First-principles data

A C atom (in C2H5Al; bonded to 3 H and C) of reacted AlEt3 (split into C2H5Al (on Pt) and 2 × C2H5 (on Pt)) on clean (111) surface of platinum (adsorbate coverage of 0.94 per nm²) was studied in r2SCAN on r2SCAN+rVV10 geometries (remark: other products may be lower; a charge-transfer final state, so the main line may lie higher), where its Bader charge of C (with the core hole, counting its charge) equals -1.09 e and its adsorbate's gain of Bader electrons with the core hole (which overstates the charge transfer) equals 0.51.
Within r2SCAN, C in an interstitial position (C_i) in TaN (tantalum nitride) (P-62m, hexagonal) (another low site, C takes a site of N and pushes that atom out, C next to 5 Ta, host N displaced off the lattice sites, 0.02 Å from the nearest ideal N site, displaced host atom 3.7 Å away) is found to have a Bader charge of C of -1.78 e and a Bader volume of C of 10.8 Å³.
Within r2SCAN on r2SCAN+rVV10 geometries, a C atom (in C6H18N3Zr; bonded to 2 H, N and C; one of 2 alike) of the adsorbed product of the step N-Zr(NEtMe)3* + NH3 → N-Zr(NH2)(NEtMe)2* + HNEtMe (earlier: Zr(NEtMe)4 binds at N-H and loses NEtMe as HNEtMe) on NH2/NH-terminated β-Si3N4(0001) with 6.0 NH2 nm⁻² and 6.0 NH nm⁻² (adsorbate coverage of 0.67 per nm²) (remark: the product may have lower forms) is found to have a Bader charge of C (ground state) of 0.42 e, a Bader charge of C (with the core hole, counting its charge) of -0.71 e, an adsorbate's gain of Bader electrons with the core hole (which overstates the charge transfer) of 0.11 and a range of the initial-state C 1s shifts over the like atoms (highest less lowest) of 0.17 eV.
A C atom (bonded to 2 C and O) of intact adsorbed hexafluoroacetylacetone (enol) on aminated monoclinic HfO2(001), with 3.8 bridging NH2 and 3.8 bridging OH per nm² (coverage 0.95 per nm²) was studied in r2SCAN on r2SCAN+rVV10 geometries (remark: the surface is metastable, as it has a lower form; at best metastable, as a reacted form is lower; a bond of the surface opens), where its Bader charge of C (ground state) equals 0.46 e, its Bader charge of C (with the core hole, counting its charge) equals -0.53 e and its adsorbate's gain of Bader electrons with the core hole (which overstates the charge transfer) equals 0.20.
Within r2SCAN on r2SCAN+rVV10 geometries, a surface C atom (bonded to 3 Si, and to Si of the adsorbate; level with the adsorbate-free surface's top heavy atom) beside reacted SiH2Cl2 (split into ClH2Si (on C and Si) and Cl (on Si)) on unterminated 4H-SiC(11-20) surface (adsorbate coverage of 0.93 per nm²) (remark: other products may be lower) is found to have a Bader charge of C (ground state) of -2.72 e and a Bader charge of C (with the core hole, counting its charge) of -2.37 e.
A C atom (bonded to O and Mo; one of 5 alike) of intact adsorbed Mo(CO)6 on bare (10-10) face of GaN (adsorbate coverage of 1.01 per nm²) was studied in r2SCAN on r2SCAN+rVV10 geometries (remark: less sure, as electrons probably drifted into a level that the hole pulls down), where its Bader charge of C (with the core hole, counting its charge) equals 0.15 e and its adsorbate's gain of Bader electrons with the core hole (which overstates the charge transfer) equals 0.36.
A C atom (in C2H5Zn; bonded to 2 H, C and Zn) of the adsorbed product of the step ZnEt2 → ZnEt* + Et* on clean (111) surface of nickel (adsorbate coverage of 1.20 per nm²) was studied in r2SCAN on r2SCAN+rVV10 geometries (remark: the product may have lower forms), where its Bader charge of C (ground state) equals -0.30 e, its Bader charge of C (with the core hole, counting its charge) equals -1.11 e and its adsorbate's gain of Bader electrons with the core hole (which overstates the charge transfer) equals 0.69.
A C atom (bonded to 3 H and C; one of 2 alike) of intact adsorbed InMe2(OiPr) on hydroxylated α-cristobalite SiO2(101) (single silanols, 4.9 OH/nm²) (adsorbate coverage of 0.61 per nm²) was studied in r2SCAN on r2SCAN+rVV10 geometries (remark: at best metastable, as a reacted form is lower), where its Bader charge of C (ground state) equals 0.02 e, its Bader charge of C (with the core hole, counting its charge) equals -1.11 e, its adsorbate's gain of Bader electrons with the core hole (which overstates the charge transfer) equals 0.06 and its range of the initial-state C 1s shifts over the like atoms (highest less lowest) equals 0.35 eV.
A C atom (in C6H17HfN2O; bonded to 3 H and C; one of 2 alike) of the adsorbed product of the step O-Hf(NEtMe)3* + H2O → O-Hf(NEtMe)2(OH)* + HNEtMe (earlier: Hf(NEtMe)4 binds at O-H and loses NEtMe as HNEtMe) on hydroxylated h-La2O3(0001) with 10.0 OH nm⁻² (adsorbate coverage of 0.83 per nm²) was studied in r2SCAN on r2SCAN+rVV10 geometries (remark: one of several forms of this termination; the surface is metastable, as it has a lower form; the product may have lower forms; a little less sure, as it converged slowly), where its Bader charge of C (with the core hole, counting its charge) equals -1.07 e and its adsorbate's gain of Bader electrons with the core hole (which overstates the charge transfer) equals 0.13.
Within r2SCAN on r2SCAN+rVV10 geometries, a C atom (in C9H17N2Zr; bonded to 3 H and N; one of 4 alike) of the adsorbed product of the step Ge-H* + ZrCp(NMe2)3 → Ge-Zr(C5H5)(NMe2)2* + HNMe2 on H–Ge(100)(2×1) with one Ge–H bond per dimer atom (adsorbate coverage of 0.78 per nm²) (remark: the product may have lower forms) is found to have a Bader charge of C (ground state) of 0.31 e, a Bader charge of C (with the core hole, counting its charge) of -0.75 e, an adsorbate's gain of Bader electrons with the core hole (which overstates the charge transfer) of 0.15 and a range of the initial-state C 1s shifts over the like atoms (highest less lowest) of 0.39 eV.
A C atom (in a molecule with no bond to the surface; bonded to O and 3 C; one of 4 alike) of intact adsorbed Hf(OtBu)4 on hydroxylated alpha-phase Al2O3 (0001) with 15.3 × 10¹⁴ bridging OH groups per cm² (adsorbate coverage of 0.73 per nm²) was studied in r2SCAN on r2SCAN+rVV10 geometries, where its Bader charge of C (ground state) equals 0.59 e, its Bader charge of C (with the core hole, counting its charge) equals -0.51 e, its adsorbate's gain of Bader electrons with the core hole (which overstates the charge transfer) equals 0.06 and its range of the initial-state C 1s shifts over the like atoms (highest less lowest) equals 0.13 eV.
A C atom (in C5H7O; bonded to 2 C, and to 3 Ti of the surface) of reacted acetylacetone (enol) (split into C5H7O (on Ti), O (on Ti) and H (on Ti)) on clean (0001) surface of titanium (adsorbate coverage of 0.84 per nm²) was studied in r2SCAN on r2SCAN+rVV10 geometries (remark: other products may be lower), where its Bader charge of C (ground state) equals -0.71 e, its Bader charge of C (with the core hole, counting its charge) equals -1.42 e and its adsorbate's gain of Bader electrons with the core hole (which overstates the charge transfer) equals 0.85.
Within r2SCAN on r2SCAN+rVV10 geometries, a C atom (bonded to 3 H and Al; one of 2 alike) of intact adsorbed AlMe2Cl on Si0.5Ge0.5(100)-p(2×2) (clean, asymmetric-dimer model) (adsorbate coverage of 0.82 per nm²) (remark: one random arrangement of the alloy; at best metastable, as a reacted form is lower) is found to have a Bader charge of C (ground state) of -0.67 e, a Bader charge of C (with the core hole, counting its charge) of -1.36 e, an adsorbate's gain of Bader electrons with the core hole (which overstates the charge transfer) of 0.20 and a range of the initial-state C 1s shifts over the like atoms (highest less lowest) of 0.15 eV.
The C–Mo complex (CO–MoIn) in bixbyite indium(III) oxide (Ia-3, cubic) (charge +3, on the In site with 6 O at 2.18 Å, atom: C with 1 O at 1.34 Å, 1 Mo at 1.82 Å and 1 In at 2.44 Å, part of the defect) was studied in r2SCAN, where its Bader charge of C (ground state) equals -0.06 e.
A C atom (in C12H10Co2O6; bonded to H, C and 2 Co) of reacted dicobalt hexacarbonyl tert-butylacetylene (rearranged) on p(2×1)-O/Mo(110) (0.5 ML, threefold hollow) (adsorbate coverage of 0.55 per nm²) was studied in r2SCAN on r2SCAN+rVV10 geometries (remark: other products may be lower), where its Bader charge of C (ground state) equals -0.27 e, its Bader charge of C (with the core hole, counting its charge) equals -1.10 e and its adsorbate's gain of Bader electrons with the core hole (which overstates the charge transfer) equals 0.79.
Within r2SCAN on r2SCAN+rVV10 geometries, a C atom (bonded to O and 2 C, and to O of the surface) of intact adsorbed hexafluoroacetylacetone (enol) on bare (111) face of Cu2O (adsorbate coverage of 0.81 per nm²) (remark: another termination may be more stable; the surface is metastable, as it has a lower form; includes a rearrangement of the slab; at best metastable, as a reacted form is lower) is found to have a Bader charge of C (ground state) of 1.07 e.
A C atom (in CH4GaO; bonded to 3 H and Ga) of the adsorbed product of the step O-GaMe2* + H2O → O-GaMe(OH)* + CH4 (earlier: GaMe3 binds at O-H and loses Me as CH4) on hydroxylated β-Ga2O3(010) surface with 5.8 terminal and 5.8 bridging OH groups per nm² (adsorbate coverage of 0.73 per nm²) was studied in r2SCAN on r2SCAN+rVV10 geometries (remark: the product may have lower forms), where its Bader charge of C (ground state) equals -0.40 e, its Bader charge of C (with the core hole, counting its charge) equals -1.20 e and its adsorbate's gain of Bader electrons with the core hole (which overstates the charge transfer) equals 0.19.
Within r2SCAN on r2SCAN+rVV10 geometries, a C atom (bonded to 3 H and C; 3.5 Å above the adsorbate-free surface's top heavy atom; one of 3 alike) of intact adsorbed Si(OEt)4 on clean (111) surface of copper (adsorbate coverage of 0.67 per nm²) is found to have a Bader charge of C (ground state) of -0.01 e, a Bader charge of C (with the core hole, counting its charge) of -1.13 e, an adsorbate's gain of Bader electrons with the core hole (which overstates the charge transfer) of 0.29 and a range of the initial-state C 1s shifts over the like atoms (highest less lowest) of 0.10 eV.
Within r2SCAN on r2SCAN+rVV10 geometries, a C atom (bonded to 3 H and C; one of 2 alike) of intact adsorbed SiH3(NEt2) on Ru(0001)-(2×2) with 0.25 ML of O in hcp sites (adsorbate coverage of 0.99 per nm²) (remark: at best metastable, as a reacted form is lower) is found to have a Bader charge of C (ground state) of 0.00 e and a range of the initial-state C 1s shifts over the like atoms (highest less lowest) of 0.07 eV.
A C atom (in CH3; bonded to 3 H, and to 2 Rh of the surface) of the adsorbed product of the step AlMe3 → AlMe2* + Me* on clean (111) surface of rhodium (adsorbate coverage of 1.01 per nm²) was studied in r2SCAN on r2SCAN+rVV10 geometries (remark: the product may have lower forms), where its Bader charge of C (ground state) equals -0.27 e, its Bader charge of C (with the core hole, counting its charge) equals -1.10 e and its adsorbate's gain of Bader electrons with the core hole (which overstates the charge transfer) equals 0.75.
A C atom (bonded to 3 H and N) of intact adsorbed HNEtMe on adsorbate-free CoSi2(111) cut to expose an intact Si-Co-Si sandwich layer (adsorbate coverage of 0.91 per nm²) was studied in r2SCAN on r2SCAN+rVV10 geometries, where its Bader charge of C (ground state) equals 0.25 e, its Bader charge of C (with the core hole, counting its charge) equals -0.83 e and its adsorbate's gain of Bader electrons with the core hole (which overstates the charge transfer) equals 0.33.
A C atom (in C4F2; bonded to F and 2 C, and to Ta of the surface) of reacted hexafluorobutadiene (split into 4 × F (on Ta) and C4F2 (on Ta)) on clean (110) surface of tantalum (adsorbate coverage of 0.81 per nm²) was studied in r2SCAN on r2SCAN+rVV10 geometries (remark: other products may be lower), where its Bader charge of C (ground state) equals 0.38 e, its Bader charge of C (with the core hole, counting its charge) equals -0.64 e and its adsorbate's gain of Bader electrons with the core hole (which overstates the charge transfer) equals 0.97.
A C atom (bonded to H and 2 C, and to 2 W of the surface; C-C 1.44 to 1.46 Å, C-surface W 2.54 to 2.62 Å) of intact adsorbed benzotriazole on clean (110) surface of tungsten (adsorbate coverage of 0.88 per nm²) was studied in r2SCAN on r2SCAN+rVV10 geometries, where its Bader charge of C (ground state) equals -0.18 e, its Bader charge of C (with the core hole, counting its charge) equals -1.23 e and its adsorbate's gain of Bader electrons with the core hole (which overstates the charge transfer) equals 0.86.
Within r2SCAN on r2SCAN+rVV10 geometries, a C atom (bonded to 3 C) of adsorbed Pt(MeCp)Me3 (with a ligand detached from its metal) on bare (10-10) face of AlN (adsorbate coverage of 1.08 per nm²) (remark: partly dissociated, with a bond stretched by over 18%) is found to have a Bader charge of C (ground state) of 0.03 e, a Bader charge of C (with the core hole, counting its charge) of -1.20 e and an adsorbate's gain of Bader electrons with the core hole (which overstates the charge transfer) of 0.24.
A C atom (in C11H10Co2O5; bonded to 2 C and 2 Co) of the adsorbed product of the step CCTBA → CO* + C11H10Co2O5* (CCTBA dissociates at its Co-C bond) on bare Al(111) (coverage 0.91 per nm²) was studied in r2SCAN on r2SCAN+rVV10 geometries (remark: the product may have lower forms), where its Bader charge of C (ground state) equals -0.21 e.
Within r2SCAN on r2SCAN+rVV10 geometries, a C atom (bonded to 3 H and Al; one of 2 alike) of intact adsorbed AlMe2(OiPr) on NH/TiN(111) (1 ML, bulk-continuation N sites) (adsorbate coverage of 1.08 per nm²) (remark: an idealized termination; the hole is probably overscreened in this small cell) is found to have a Bader charge of C (with the core hole, counting its charge) of -1.34 e and an adsorbate's gain of Bader electrons with the core hole (which overstates the charge transfer) of 0.27.
A C atom (bonded to H and 2 N) of intact adsorbed imidazole on hydroxylated m-ZrO2(-111) slab with 4.5 bridge-bonded OH per nm² of surface (adsorbate coverage of 0.75 per nm²) was studied in r2SCAN on r2SCAN+rVV10 geometries, where its Bader charge of C (ground state) equals 1.05 e, its Bader charge of C (with the core hole, counting its charge) equals -0.20 e and its adsorbate's gain of Bader electrons with the core hole (which overstates the charge transfer) equals 0.13.
Within r2SCAN on r2SCAN+rVV10 geometries, a C atom (bonded to H, O and 2 C) of intact adsorbed iPrOH on ZnO(0001) (wurtzite, hydroxylated, 5.6 bridging OH/nm²) (adsorbate coverage of 0.92 per nm²) (remark: the slab has an unscreened polarization field; at best metastable, as a reacted form is lower; a bond of the surface opens) is found to have a Bader charge of C (ground state) of 0.58 e, a Bader charge of C (with the core hole, counting its charge) of -0.56 e and an adsorbate's gain of Bader electrons with the core hole (which overstates the charge transfer) of 0.15.
Within r2SCAN on r2SCAN+rVV10 geometries, a C atom (in C5H3F6O2; bonded to 3 F and C; one of 2 alike) of reacted hexafluoroacetylacetone (enol) (turned into C5H3F6O2 (with H from the slab, on Si)) on H–Si(110) (one Si–H bond per top-layer atom) (adsorbate coverage of 0.80 per nm²) (remark: other products may be lower) is found to have a Bader charge of C (ground state) of 1.84 e, a Bader charge of C (with the core hole, counting its charge) of 0.89 e and an adsorbate's gain of Bader electrons with the core hole (which overstates the charge transfer) of 0.12.